Calculated properties

Calculations on GeLaZn (#194) with PET-OMAD-S (machine-learned potential) yield an atomic volume of 22.4 Å3/atom.
Calculations on SrMoAsO2 (P4/mmm) with DFT (r2SCAN) yield a D_calc of 5.854 g cm⁻³, a mean distance to the closest neighbouring atom of 2.290 Å, an a of 4.051 Å, a cell length c of 5.020 Å and an average of the 2 shortest interatomic distances from the As site of 2.510 Å.
With Stillinger-Weber (force field), we obtain for Hg2S2Se3Zn3 (#44) a compression modulus of 66 GPa.
Calculations on BaO3V (#11) with DFT (r2SCAN) yield a θ_D from elastic constants of 345.2 K.
With DFT (PBEsol), we obtain for Co2GePtSi (#38) (P = 6 GPa) a net magnetic moment μ of 0.00 μB per atom.
Calculations on V3Cr4Si (Pmmm) with DFT (r2SCAN) yield a N(E) within ~0.2 eV of E_F of 0.924 states/eV per atom.
Calculations on pyrochlore-type In2O7Si2 (+2% biaxial strain parallel to (001)) with DFT (PBEsol) yield a hole conductivity effective mass (directional harmonic mean) of 1.568 m0, an E_strain of 10.64 meV/atom and a mean biaxial stress (tension positive) of 9.002 GPa.
Calculations on Br6Cs2KY (#123) (P4/mmm ordered phase, 33% dissimilar pairs) with hybrid DFT (HSE06) yield an atomic volume of 42.2 Å3/atom.
Calculations on CH7P7S4 (#7) with rVV10 yield an atomic volume of 17.9 Å3/atom.
With HSE06+D3, we obtain for AlPSSn (#156) an elastic stiffness coefficient c33 of 23.65 GPa, an elastic stiffness coefficient c44 of 6.04 GPa and a VRH Poisson's ratio of 0.252.
Calculations on GaO2SSb (#99) with hybrid DFT (HSE06) yield a calculated band gap E_g of 1.80 eV.
With AM05, we obtain for Co2Ni4Pd (#107) (remark: doubtful: it includes the strain energy of another functional's geometry) a formation energy from the elements of 0.04 eV per atom.
With SCAN, we obtain for CuIr3Ni2 (#156) a N(E) within ~0.2 eV of E_F of 1.166 states/eV per atom.
Calculations on Fe2Pt5Zn (#139) (opposite spins on successive (100) layers) with DFT (PBEsol) yield an atomic volume of 14.0 Å3/atom.
With OFR2, we obtain for LaFeCN (P4/nmm) (at 5 GPa) a N(E) within ~0.2 eV of E_F of 0.384 states/eV per atom.
Calculations on La2FeRhGe4 (Amm2) with DFT (PBEsol) yield a formation energy from the elements of -0.73 eV per atom.
Calculations on HT-GePtTi (+1.5% [001]/[100] shear strain) with TM (remark: doubtful: the average over energy may be far from the value at the Fermi level itself, and can even change the other way) yield a N(E) within ~0.4 eV of E_F of 0.449 states/eV per atom.
Calculations on CoGe2Hf2NiSi2 (#6) (Pm ordered phase, 75% dissimilar pairs) with DFT (r2SCAN) yield an atomic volume of 14.7 Å3/atom.
With DFT (r2SCAN), we obtain for GeV (#198) a N(E) within ~0.2 eV of E_F of 0.489 states/eV per atom, a modulus of rigidity (Hill average) of 78.76 GPa, an isotropic Young's modulus in the Voigt–Reuss–Hill (VRH) scheme of 204.4 GPa, an elastic stiffness coefficient c11 of 287.4 GPa, an elastic stiffness coefficient c12 of 108.5 GPa and an elastic stiffness coefficient c44 of 72.36 GPa.
Calculations on CrO6Sr2Ta (#225) (opposite spins on successive (001) layers) with hybrid DFT (HSE06) yield a net magnetic moment μ of 0.00 μB per atom.
Calculations on HfSTe5Zr2 (#8) with r2SCAN+rVV10 (remark: doubtful: it includes the strain energy of another functional's geometry) yield a formation energy from the elements of -1.16 eV per atom.
With DFT (r2SCAN), we obtain for CaNiSc2 (#123) an atomic volume of 23.5 Å3/atom.
With vdW-DF2, we obtain for MnPd5Ni6 (Pmm2) a net magnetic moment μ of 0.71 μB per atom.
With PET-OMat-S (machine-learned potential), we obtain for CuPdTi4 (#97) a formation energy from the elements of -0.15 eV per atom.